Si-terminated TaSi2(10-12) surface with one Si atom at 0.4 Å depth replaced by B, boron relaxes away from the ideal site | r2SCAN+rVV10 on rescaled rev-vdW-DF2 geometries (remark: the same calculation in rev-vdW-DF2 missed its lab check on pure metals) | energy change on replacing one silicon atom with boron drawn from gaseous BH3 less 3/2 H2, the removed atom going to solid silicon: -0.03 eV | segregation energy relative to the equivalent site 4.2 Å below the surface (negative if this site is favored): -0.58 eV